Simulation summary

## polar orthorhombic zirconium dioxide, N atom occupying an O lattice site
r2SCAN, against HSE06's band edges results
classical carrier capture barrier ΔEb: 1.25 eV
photon energy at the acceptor emission maximum: 2.26 eV

## RbYSe2 (R-3m), As atom occupying a Se lattice site
the study of a defect (r2SCAN+rVV10, against HSE06's band edges, with one trapped carrier's self-interaction removed) results
classical carrier capture barrier ΔEb: 0.76 eV
photon energy at the acceptor emission maximum: 1.16 eV
defect formation energy for a midgap Fermi level, minimized over the allowed atomic chemical potentials: 0.92 eV